## polar orthorhombic Hf$_{0.5}$Zr$_{0.5}$O$_2$(111) thin film (space group Pca2_1) with iridium (111) top and bottom electrodes shorted together, 8 cation planes thick, ordered alloy, fcc Ir strained to fit the film, abrupt single-domain model, polarization counted from cubic fluorite, at the interface that the polarization points toward
r2SCAN+rVV10 results
remark: not checked against measurements
areal number density of film O to electrode Ir contacts: 6.6 per nm²
shortest O(film)–Ir(electrode) distance: 2.03 angstrom
interatomic distance averaged over O(film)···Ir(electrode) contacts: 2.08 angstrom
areal number density of film Zr to electrode Ir contacts: 15.5 per nm²
shortest Zr(film)–Ir(electrode) distance: 2.88 angstrom
interatomic distance averaged over Zr(film)···Ir(electrode) contacts: 3.31 angstrom